{"formula": "a-In–Ga–Zn–O with cation ratio In:Ga:Zn = 1:1:2", "case": "In atom (neighbours O at 2.09, 2.10, 2.12, 2.18 and 2.21 Å; nearest metal Zn at 3.20 Å; 3.52 Å from the defect) at an O vacancy (charge +2; the missing O was bonded to 1 In, 1 Ga and 2 Zn; nearest metals Zn at 2.4 Å, Zn at 2.4 Å, Ga at 2.6 Å, Zn at 3.3 Å and Ga at 3.4 Å)", "xc": "HSE06 ΔSCF on r2SCAN geometries", "remark": "not checked against measurements; a learned potential made the glass; includes a lasting rearrangement of the glass; without the cell's charged background, about 0.2 eV higher per unit of positive charge", "In 3d BE shift vs. mean In BE of the defect-free film [eV]": -0.45}
{"formula": "NbRuP", "sg": "Pnma, orthorhombic", "case": "structure optimized with r2SCAN, axes chosen so that c > a > b", "xc": "r2SCAN + SOC", "specific Sharvin conductance, (111) plane [×10¹⁵ S/m²]": 0.195}
{"formula": "aqueous cleavage of the Si-Ge bond of Si(OSiH3)2(GeH3)-GeH3 (a cluster model of SiGe under its native oxide) by HF", "case": "extra explicit waters: 3, etchant: 1 M, mechanism: associative", "xc": "PBE0-D3(BJ)/SMD//B3LYP-D4", "remark": "this method missed its lab check; the change with temperature is unreliable; ωB97M-V's barriers for Ge and SiGe are far above those from measured etch rates", "log10 of the Eyring rate constant per bond (s⁻¹) at 80 °C and 1 M etchant": 1.2}
{"formula": "H-terminated Si(100)-(2×1) (one H per dimer atom)", "case": "band of the symmetric C-H stretch of CH2 bonded to C and Si (mixed with the symmetric C-H stretch of CH2 bonded to two C; one mode per cell) at the reacting site after the step Si-H* + Si(nPr)Cl3 → Si-Si(nPr)Cl2* + HCl, slab model with a cell area of 1.2 nm²", "xc": "PBEsol", "remark": "the product may have lower forms", "harmonic frequency [cm⁻¹]": 2930}
{"formula": "Cu diffusion along the (10-13)[1-210] symmetric tilt grain boundary in hcp Ru", "xc": "r²SCAN", "remark": "this method missed its lab check", "substitutional Cu energy relative to the most stable Cu site there [eV]": 0.00, "energy of substitutional Cu paired with an Ru-site vacancy, relative to the lowest-energy Cu state there [eV]": 1.92}
{"formula": "pristine Cu(111)", "case": "reaction HfCp(NMe2)3 → Hf(C5H5)(NMe2)2* + NMe2* (HfCp(NMe2)3 = (cyclopentadienyl)tris(dimethylamido)hafnium) at a full inhibitor layer of 1-hexyne (bound by BuCCH → C6H9* + ½ H2; 6.1 per nm²), less one molecule per cell,, lateral cell area 1.48 nm², under 10 Pa of gas", "xc": "transition-state theory on r2SCAN+rVV10", "remark": "not checked against measurements; a surface atom is drawn up, over an unknown barrier; from a constrained structure, not a true saddle; with estimated vibrations", "log10(A / s⁻¹) for the reaction from the adsorbed state at 250 °C": 9.8, "log10 of the first-order rate constant for reaction of the adsorbed species, in s⁻¹, at 250 °C": -31.5}
{"formula": "Si/Ti-terminated FeB-type TiSi(001) with a flat, clean surface", "case": "cut with its top layer 1.13 Å above the next (Si/Ti) layer, primitive surface cell", "xc": "r²SCAN", "remark": "not checked against measurements", "fraction of electrons reflected into a different band": 0.07}
{"formula": "isolated Ar⁰–Re⁰ atom pair", "case": "positive sign corresponds to δ+ on Re, lowest electronic state obtained", "xc": "scalar-relativistic r2SCAN", "net electric dipole at a pair distance of 0.3 Å [D]": -1.92, "net electric dipole at a pair distance of 0.35 Å [D]": -3.34, "net electric dipole at a pair distance of 0.4 Å [D]": -2.41, "net electric dipole at a pair distance of 0.45 Å [D]": -2.35, "net electric dipole at a pair distance of 0.5 Å [D]": -2.29, "net electric dipole at a pair distance of 0.6 Å [D]": -1.71}
{"formula": "gaseous NF2Br", "case": "name: bromodifluoroamine", "xc": "B2GP-PLYP-D3(BJ)//ωB97X-D3(BJ)", "vertical ionisation energy (VIE) [eV]": 11.51}
{"formula": "m-zirconium oxide", "case": "H_i–Mg_Zr complex, charge -1, C1 symmetry, local vibrational mode: the highest of 2, mainly a stretch of O-H", "xc": "r²SCAN", "remark": "rough, as the stretch pulls hard on its neighbours", "harmonic vibrational frequency [cm⁻¹]": 3249, "harmonic wavenumber with deuterium substituted for the hydrogen atom of the defect [cm⁻¹]": 2368, "¹⁸O-labelled mode wavenumber in the harmonic approximation (label replacing one ¹⁶O at 0.99 Å from the H of the defect) [cm⁻¹]": 3238}
{"formula": "SrTiO3 perovskite", "case": "(110) film at -3% biaxial strain, space group Imm2, pseudocubic axes a ≤ b", "xc": "r2SCAN+rVV10", "remark": "this method missed its lab check; functionals disagree on whether it's polar; the cell is polar, so this may be a frozen ferroelectric's response; r2SCAN+rVV10 missed a lab check of how strain shifts anatase's soft mode; omits the quantum motion that keeps real SrTiO3 non-polar", "polar soft-mode frequency ωSM along a [cm⁻¹]": 67, "frequency of the soft mode polarized along b [cm⁻¹]": 67, "c-axis soft-mode frequency [cm⁻¹]": 175, "a-axis soft-mode contribution normalized to the a-axis ionic dielectric constant": 0.67, "fractional soft-mode contribution to ε_ion along b": 0.67, "soft-mode dielectric strength normalised to the sum over all polar phonons (E ∥ c)": 0.44}
{"formula": "one Rh dopant at a first-layer Mo lattice site of the Mo(110) slab", "xc": "r2SCAN+rVV10 on rescaled rev-vdW-DF2 geometries", "remark": "the same calculation in rev-vdW-DF2 missed its lab check on pure metals", "ΔE_sub (Rh from Rh(s), Mo to Mo(s)) [eV]": -0.40, "segregation energy ΔE_seg referenced to a like site 4.4 Å beneath the surface (negative values favour this site) [eV]": -1.00}
{"formula": "adsorbed OH on θ-phase TaN(0001) with every next-layer N site taken by NH", "case": "molecularly adsorbed at 1.12 per nm²", "xc": "r2SCAN+rVV10", "remark": "an idealized termination; at best metastable, as a reacted form is lower in r2SCAN+rVV10; a bond of the surface opens", "shortest O(adsorbate)-Ta(surface) bond length [angstrom]": 1.96, "largest change in O-H bond length on adsorption [angstrom]": -0.011}
{"formula": "aqueous B(OH)2-NHSiH3 + OH⁻ reaction (B–N cleavage, SiBN cluster model)", "case": "extra explicit waters: 3, etchant: 1 M, mechanism: associative", "xc": "DLPNO-CCSD(T)/CBS//B3LYP-D4 plus ωB97M-V/SMD solvation", "remark": "this method missed its lab check; the change with temperature is unreliable", "log10 of the Eyring rate constant per bond (s⁻¹) at 80 °C and 1 M etchant": 1.8}
{"formula": "tantalum disilicide", "sg": "P6_222, hexagonal", "case": "vacancy-mediated Mg diffusion, on the Si sublattice, in a pair with one Si vacancy", "xc": "RPBE on r2SCAN geometries", "remark": "not checked against measurements", "Eb(solute–vacancy), with Eb > 0 for attraction [eV]": 0.07}
{"formula": "cristobalite-like germanium(IV) selenide", "sg": "I-42d, tetragonal", "case": "Ti_Ge", "xc": "DD-RSH-CAM", "remark": "this method missed its lab check on levels", "emission bandwidth at 300 K for hole capture by a center of charge -1 [eV]": 0.32}